DFT results

Na2MnFe2(PO4)3 (space group C2/c) by r2SCAN+U shifted to the HSE06 gap -> refractive index extrapolated to infinite wavelength 2.05, electronic dielectric constant 4.19, 589 nm refractive index 1.57, optical birefringence (λ → ∞) 0.506, 589 nm birefringence 0.316, direct absorption onset at α = 1 μm⁻¹ 1.10 eV
Ba3Li2O6Ta (space group P-3m1) by DFT (r2SCAN) -> unscreened free-carrier plasma energy ħω_p 1.28 eV, smallest eigenvalue of the unscreened plasma frequency tensor 0.61 eV, lowest plasmon frequency 1.06 eV, width Δ(ħω) of the transparency band above the plasmon 3.32 eV, total solar absorptance of an opaque surface 85 %, daylight transmission at 10 nm thickness 93 %